At the RPBE + a wind-force scattering model level, the hop of a single Rh impurity into an adjacent Ta vacancy in cubic tantalum (Im-3m) (2.86 Å hop along (0.5, 0.5, 0.5) in fractional coordinates) (remark: the same calculation in r2SCAN missed its lab check; its sign is often wrong in transition metals) shows a K (= Z*_w·ρ, j ∥ jump direction, negative along the electron flow) of 66 micro-ohm cm.

According to r²SCAN + a wind-force scattering model, the hop of a single Nb impurity into an adjacent Au vacancy in cubic gold (Fm-3m) (2.92 Å hop along (0, 0.5, 0.5) in fractional coordinates) (remark: this method missed its lab check; not relaxed in its magnetic state; may depend on the cell's size) has a K (= Z*_w·ρ, j ∥ jump direction, negative along the electron flow) of -647 micro-ohm cm.

At the PBEsol + a wind-force scattering model level, the hop of a single Mg impurity into an adjacent Ag vacancy in cubic silver (Fm-3m) (2.9 Å hop along (0, 0.5, 0.5) in fractional coordinates) (remark: the same calculation in r2SCAN missed its lab check) shows a K (= Z*_w·ρ, j ∥ jump direction, negative along the electron flow) of -36 micro-ohm cm.

According to PBEsol + a wind-force scattering model, the hop of a single Sb impurity into an adjacent Ru vacancy in hexagonal ruthenium (P6_3/mmc) (2.7 Å hop along (1, 1, 0) in fractional coordinates) (remark: the same calculation in r2SCAN missed its lab check; its sign is often wrong in transition metals) has a K (= Z*_w·ρ, j ∥ jump direction, negative along the electron flow) of 107 micro-ohm cm.